First-principles data

According to PBEsol on r²SCAN geometries, Ni dissolved in cubic WN in Pm-3m, No. 221 (Δμi ≤ 0 and vacancy E_f ≥ 0 as the only bounds on the rich limits, no limits from other compounds) (remark: not checked against measurements; this route is in doubt) has an equilibrium interstitial diffusion activation energy Q in the W-rich limit, measured from its lowest-energy site of 5.44 eV and an equilibrium interstitial diffusion activation energy Q in the N-rich limit, measured from its lowest-energy site of 5.60 eV.